Simulation summary

At the r2SCAN-D4//ωB97X-D3(BJ) level, the electron-induced ion-pair dissociation of gaseous SiF3(O2CH) into the SiF3⁻ anion and a rearranged O2CH⁺ cation (remark: not checked against measurements) shows a thermochemical threshold at 0 K of 10.63 eV.

At the PBE0-D3(BJ)//ωB97X-D3(BJ) level, the gas-phase dissociative electron attachment e⁻ + WMe4 → WMe3 + CH3⁻ (remark: not checked against measurements) shows a thermochemical threshold at 0 K of 3.00 eV.

At the PBE0-D3(BJ)//ωB97X-D3(BJ) level, dissociative electron capture by gaseous AlBr3(CO) to form atomic bromine and AlBr2(CO)⁻ (a loose cluster of fragments) (remark: not checked against measurements) shows a thermochemical threshold at 0 K of 2.14 eV.

At the PBE0-D3(BJ)//ωB97X-D3(BJ) level, the dissociative attachment process e + MoH2F4 → F + MoH2F3⁻ in the gas phase (remark: not checked against measurements) shows a thermochemical threshold at 0 K of 1.47 eV.

At the ωB97M-V//ωB97X-D3(BJ) level, the gas-phase dissociative electron attachment e⁻ + Mg(iPr)Cl → MgCl⁻ + iPr (remark: not checked against measurements) shows a thermochemical threshold at 0 K of 0.62 eV.

According to r2SCAN-D4//ωB97X-D3(BJ), ion-pair production in the gas phase (e + WOF → WO⁺ + F⁻ + e) (remark: not checked against measurements) has a thermochemical threshold at 0 K of 10.62 eV.

At the PBE0-D3(BJ)//ωB97X-D3(BJ) level, the gas-phase EI fragmentation pathway CF3NF2 + e⁻ → [CF3]⁺ + NF2 + 2e⁻ (parent molecule: pentafluoromethylamine) shows a thermochemical threshold at 0 K of 11.54 eV.

According to ωB97M-V//ωB97X-D3(BJ), the gas-phase dissociative electron attachment e⁻ + HfCl4(SMe2) → HfCl3(SMe2)⁻ + Cl (remark: not checked against measurements; a ground state's spin is unsure) has a thermochemical threshold at 0 K of 4.41 eV.

At the PBE0-D3(BJ)//ωB97X-D3(BJ) level, the gas-phase dissociative ionization e⁻ + WCp(NO) → W(NO)⁺ + Cp + 2 e⁻ (remark: not checked against measurements; a ground state's spin is unsure) shows a thermochemical threshold at 0 K of 12.25 eV.

At the ωB97M-V//ωB97X-D3(BJ) level, the gas-phase dissociative electron attachment e⁻ + CF3C≡CF → CF3CC⁻ + F (parent molecule: tetrafluoropropyne) (remark: not checked against measurements) shows a thermochemical threshold at 0 K of 1.64 eV.

At the B2GP-PLYP-D3(BJ)//ωB97X-D3(BJ) level, the gas-phase dissociative ionization e⁻ + Mo(OMe)4 → Mo(OMe)3 + OCH3⁺ (rearranged) + 2 e⁻ (remark: not checked against measurements; a ground state's spin is unsure) shows a thermochemical threshold at 0 K of 10.49 eV.

At the ωB97M-V//ωB97X-D3(BJ) level, the gas-phase dissociative electron attachment e⁻ + Mo(CO)2(PMe3) → Mo(CO)2⁻ + PMe3 (remark: not checked against measurements) shows a thermochemical threshold at 0 K of 1.20 eV.

According to PBE0-D3(BJ)//ωB97X-D3(BJ), the gas-phase dissociative ionization e⁻ + Si(NH2)(OMe)2 → Si(OMe)2 + NH2⁺ + 2 e⁻ (remark: not checked against measurements) has a thermochemical threshold at 0 K of 13.62 eV.

According to ωB97M-V//ωB97X-D3(BJ), V⁻ production from gas-phase VO by electron attachment with O atom loss (remark: not checked against measurements; unsure, as CCSD(T) disagrees) has a thermochemical threshold at 0 K of 5.60 eV.

According to PBE0-D3(BJ)//ωB97X-D3(BJ), the gas-phase dissociative electron attachment e⁻ + SiCl(NHMe) → SiCl⁻ + NHMe (remark: not checked against measurements) has a thermochemical threshold at 0 K of 2.84 eV.

According to CCSD(T)//ωB97X-D3(BJ), the gas-phase dissociative ionization e⁻ + AsEt2 → AsEt + C2H5⁺ + 2 e⁻ (remark: not checked against measurements) has a thermochemical threshold at 0 K of 10.49 eV.